DFT results

At the r²SCAN+rVV10 level, the reconstructed clean β-Ga2O3(010) surface after adsorption of 2.9 HBr molecules per nm² (1.37 nm² cell) (remark: from a provisional projection) shows a mean ICOHP of the intact back bonds to O before the modification (surface Ga bonded to 1 Br of the added atoms) of -5.59 eV and a mean ICOHP of the intact back bonds to O after the modification (surface Ga bonded to 1 Br of the added atoms) of -4.35 eV.
At the r²SCAN ΔSCF on r²SCAN+rVV10 geometries level, a Xe atom (bonded to Ir of the surface) of reacted XeF2 (split into Xe (on Ir) and 2 × F (on Ir)) on Ir(111)-(2×2) with 0.25 ML of O in fcc sites (coverage 0.98 per nm²) (remark: not checked against measurements; other products may be lower) shows a core-level Xe 3d5/2 binding-energy shift (relative to Xe bonded to 2 F in gaseous XeF2, after adding the adsorbate-free surface's work function) of -4.60 eV, an initial-state part of the Xe 3d5/2 shift (relative to Xe bonded to 2 F in gaseous XeF2, after adding the adsorbate-free surface's work function) of -2.14 eV and a final-state (screening) part of the Xe 3d5/2 shift (relative to Xe bonded to 2 F in gaseous XeF2, after adding the adsorbate-free surface's work function) of -2.46 eV.
According to HSE06-D3(BJ)//r²SCAN+rVV10, the reaction C6H6N* + H* → aniline at a full inhibitor layer of aniline (bound by aniline + OH* → C6H6N* + H2O; 4.3 per nm²) on amorphous InGaZnO4 with 6.9 OH per 100 Å² of surface (1.16 nm² cell) (remark: r2SCAN+rVV10 missed its lab check on layers' densities and losses; one patch of a glass that a learned potential made; the slab has a lower form) has an activation barrier of 1.60 eV, a reaction energy (to the adsorbed products) of 0.49 eV, a reaction energy (to the separated products) of 1.48 eV and a desorption energy of the gaseous product of 1.00 eV.
At the scalar-relativistic r²SCAN level, the cadmium–osmium neutral-atom pair in isolation (lowest electronic state found, positive if the Os end is positive) shows a dipole moment (0.4 Å apart) of -0.02 D, a dipole moment (0.45 Å apart) of 1.62 D, a dipole moment (0.5 Å apart) of 1.14 D, a dipole moment (0.6 Å apart) of 1.16 D, a dipole moment (0.7 Å apart) of 2.83 D and a dipole moment (0.8 Å apart) of 1.38 D.
According to PBEsol + Landauer transport, Ru substituting for Al at the asymmetric 35.4° grain boundary (1 -4 1)/(-11 -4 5) (Σ27) in CsCl-type RuAl (lowest arrangement found, 7.06 antisite atoms per nm²) (remark: the same calculation in r2SCAN missed its lab check on pure metals' clean boundaries; includes any change in the boundary's own structure; without spin, though a magnetic state lies lower) has a specific resistance added to the clean boundary's of 0.3 fΩ m².
According to LAK + Boltzmann transport with a constant mean free path, RuLu in Pm-3m, no. 221 (r2SCAN structure) (remark: the same calculation in r2SCAN missed its lab check) has an ordinary weak-field Hall coefficient at 295 K (negative if electron-like) of 0.992 ×10⁻¹⁰ m³/C.
At the PBEsol level, wurtzite-type GaN with yttrium substituted on 8.33% of the cation sites (stress-free, one quasi-random Ga44Y4N48 cell, single domain) (remark: not checked against measurements) shows a piezoelectric constant e33 of 1.10 C/m², a piezoelectric constant e31 of -0.50 C/m², a piezoelectric constant e15 of -0.30 C/m² and a piezoelectric constant e31,f of a clamped film of -0.87 C/m².
According to PBEsol ΔSCF on r²SCAN+rVV10 geometries, a Cl atom (in Cl3Si; bonded to Si, and to Si of the surface) of reacted SiCl4 (split into Cl3Si (on N and Si) and Cl (on Si)) on bare β-Si3N4(0001) (coverage 0.67 per nm²) (remark: its lab check passed, but had no case like this; the surface is metastable, as it has a lower form; other products may be lower) has a core-level Cl 2p3/2 binding energy (from the vacuum level of the adsorbate-free surface, calibrated to one measured line) of 206.57 eV.
According to HSE06 on r²SCAN geometries, an O atom (neighbours Zn at 1.90 Å (which has 4 O), In at 2.10 Å (5 O), In at 2.12 Å (6 O); 2.37 Å from the defect) at interstitial H (charge -1; as H on metal; nearest metals In at 1.8 Å, In at 2.0 Å, In at 2.9 Å, In at 2.9 Å and In at 3.0 Å) in a-InZnO (In:Zn = 1:1) (remark: such values missed their lab check; a learned potential made the glass; usually not the lowest form at this charge) has a quadrupole coupling C_Q of ¹⁷O of 5.56 MHz and a field-gradient asymmetry η of 0.29.
According to HSE06, the La_{Al} defect in AlIn3As4 in P-43m, no. 215 (an ordered alloy) has an only stable charge of 0.00 e.
At the HSE06 level, Li on Ge's site in zinc-blende GeSi in F-43m (remark: may be too deep; a charge may not be stable; a less sure level) shows a transition level above valence band (+1/0) of 0.05 eV and a transition level below conduction band (+1/0) of 1.05 eV.
At the r²SCAN + a wind-force scattering model level, the jump of one host Si atom into a neighboring Si vacancy in TiSi2 in Fddd, no. 70 (2.79 Å jump with fractional vector 0.5, -0.18, 0, with a the shortest axis and c the longest) (remark: this method missed its lab check; its sign is often wrong in transition metals) shows an electron-wind coefficient K, the wind's effective charge times the resistivity (negative if pushed along the electron flow) (current along the jump) of -274 μΩ cm, an electron-wind coefficient K, the wind's effective charge times the resistivity (negative if pushed along the electron flow) (current along a) of -274 μΩ cm and an electron-wind coefficient K, the wind's effective charge times the resistivity (negative if pushed along the electron flow) (current along b) of -274 μΩ cm.
At the ωB97M-V//PBE0-D3(BJ) level, the gas-phase reaction SiF(CH3)3 → SiF(CH3)2 + CH3 (remark: not checked against measurements) shows a reaction enthalpy at 298 K of 406.4 kJ/mol.
At the B3LYP-D4/C-PCM level, the first transition state in the aqueous cleavage of the In-O bond of In(OH)2(H2O)-OGa(OH)2(H2O) (a cluster model of an oxide of In, Ga, Zn or Sn, such as IGZO or ITO) by H2O2 (keeping its O-O bond) (3 further explicit waters, etchant at 1 mol/L, a path on which the metal first binds the new group; at this point: In-O forms) shows a In-O distance (bond to the leaving group) of 2.193 Å, a magnitude of the imaginary frequency of 66 cm-1, a In-O distance (forming bond) of 3.167 Å and an angle between the forming bond and the bond to the leaving group of 85 degrees.
At the RPBE//rev-vdW-DF2 level, Pd3B in Pnma, no. 62 (remark: not checked against measurements; counts from a falsely ferromagnetic state of an element) shows a harmonic enthalpy of formation at 298 K of -0.270 eV/atom.
At the PBEsol (partly with r²SCAN force constants) + T-matrix and Boltzmann transport level, Zn on Si's site in 3C-SiC in F-43m (charge -2, no free-carrier scattering, 1e20 defects/cm³) (remark: the same calculation in r2SCAN missed its lab check on dopants that give free carriers; the defect's scattering is probably a little low) shows a mean phonon-defect scattering rate (2 THz) of 0.26 ns⁻¹, a mean phonon-defect scattering rate (3 THz) of 2.4 ns⁻¹, a mean phonon-defect scattering rate (4 THz) of 25 ns⁻¹, a mean phonon-defect scattering rate (6 THz) of 170 ns⁻¹, a mean phonon-defect scattering rate (8 THz) of 80 ns⁻¹ and a mean phonon-defect scattering rate (12 THz) of 95 ns⁻¹.